DFT results

At the rev-vdW-DF2 level, an ordered monolayer of the alcohol C8H18O (R-OH → RO* + ½ H2, R = octyl) on pristine Cu(111) (5.21 molecules per square nanometre, with 2 in the computational cell) (remark: this kind of calculation missed its lab check; such changes were mostly too negative) shows a ΔWF upon coating of -1.51 eV.

At the hybrid DFT (HSE06) level, a-Al2O3/a-In3GaZn2O8 interface with a nearby oxygen vacancy (2.3 Å from interface 1 in a-In3GaZn2O8, coordinated by 2 Ga and 1 Zn) (remark: one site in one model) shows a net magnetic moment (spin only) in charge state +2 of 0.00 μ_B and a shortest distance between neighboring atoms across the vacancy, Ga-Zn, charge state +2 of 2.93 Å.

According to PBEsol ΔSCF on r2SCAN+rVV10 geometries, a C atom (in C10H10Co2O4; bonded to C and 2 Co, and to 3 Rh of the surface) of reacted dicobalt hexacarbonyl tert-butylacetylene (split into C10H10Co2O4 (on Rh) and 2 × CO (on Rh)) on pristine Rh(111) (adsorption density 1.01 nm⁻²) (remark: its lab check passed, but had no case like this; other products may be lower) has an EB(C 1s) (EF = 0, calibrated to one experimental line) of 284.28 eV.

At the harmonic transition-state theory on optB88-vdW//rev-vdW-DF2 level, the reaction MoH* + H* → Mo* + H2* on Si-terminated hexagonal MoSi2(10-11) (remark: the same calculation in rev-vdW-DF2 missed its lab check on barriers; probably too high; only an estimate, as no saddle converged) shows a log10(kf/s⁻¹) at 200 °C, per site at unit coverages of 7.7, a log10(kf/s⁻¹) at 300 °C, per site at unit coverages of 9.3, a log10(kf/s⁻¹) at 400 °C, per site at unit coverages of 10.3 and a common logarithm of the rate constant of the back reaction in s⁻¹ per site, at 300 °C and unit coverages of 10.4.

At the ωB97X-D3(BJ) level, gaseous OsBr3⁻ (quintet, anion of: osmium tribromide) shows a stockholder (Hirshfeld) charge on Os of 0.05 e, a charge on each bromine atom by Hirshfeld partitioning of -0.35 e, a net Hirshfeld spin population at the Os site of 3.21 and a Hirshfeld spin population on each Br atom of 0.27.

According to PBE0-D3(BJ), the gas-phase reaction Si3H8 + H2O → SiH2(SiH3)(OH) + SiH4 (remark: not checked against measurements) has a molar enthalpy of reaction, Δ_rH_m, at 298 K of -53.9 kJ/mol and a ΔrS(298 K, 1 bar) of -7 J/(mol K).

At the PBE0-D3(BJ)//ωB97X-D3(BJ) level, dissociative electron capture by gaseous PtCl(CO)2 to form the PtCl(CO)⁻ anion and neutral CO (remark: not checked against measurements) shows a 0 K thermochemical threshold energy of -2.34 eV.

At the RPBE//rev-vdW-DF2 level, the reaction Al(C2H5)2* + TaCl5* → Al(C2H5)2Cl* + TaCl4* on Al-terminated Al3Ta(110) shows an activation energy relative to the separately adsorbed reactants of 0.37 eV.

According to HSE06 on r2SCAN+rVV10 geometries, an unsupported 8-cation-layer (101) slab cleaved from ferroelectric o-HfO2 (Pca21) (polar c direction, ε∥ = -3% (biaxial), each 34 Å² cell carrying 1 extra OH⁻ on its positive surface and 1 extra H⁺ on its negative surface) (remark: not checked against measurements; sensitive to the arrangement of H; the k-mesh can miss a band edge) has an ionisation potential at the positive polar surface of 6.88 eV, an ionization potential of the negatively polarized surface of 6.72 eV, an Eea (positively polarised face) of 1.55 eV, an electron affinity (negative polarization face) of 1.39 eV and a computed band gap (counting any surface states) of 5.33 eV.

According to ωB97M-V/SMD//B3LYP-D4 with no outer waters, B(C2H3O2)(OH)3⁻ (aq) (tetrahedral, singlet, ligand bound by 1 carboxyl O; ligand, in any protonation state: acetate) has a B–ligand Wiberg bond order (carboxyl O donor) of 0.57, a lowest B–OH Wiberg bond index of 0.81 and a largest B–hydroxide Wiberg bond order of 0.83.

At the DFT (r2SCAN) level, Cu substituting for Sc at the coincidence interface of Al3Sc(111) with Ti-terminated TiN(111) (most favorable segregation site, 1 solute per 0.87 nm², supercell with 1:4 surface cells, rotation angle 0°, in-plane strains in TiN of -3.4% and -3.4%) (remark: an idealized interface, with no sites tried inside the TiN) shows a nearest Al neighbor distance of the Cu solute of 2.78 Å, a nearest Ti neighbor distance of the Cu solute of 2.87 Å, a Hirshfeld magnetic moment of the copper solute of 0.00 μ_B and a Voronoi polyhedral volume of the Cu solute atom of 16.0 Å3.

At the r2SCAN on PBEsol geometries level, interstitial nitrogen at the prism-plane ⟨a⟩-type edge dislocation in ruthenium [P6_3/mmc, No. 194] (b = 1/3⟨11-20⟩, ξ ∥ [0001], gliding on (1-100), periodic images of the defect 8.5 Å apart along the line) (remark: this method missed its lab check in other metals) shows a defect–dislocation interaction energy, with attraction counted as positive of 2.08 eV.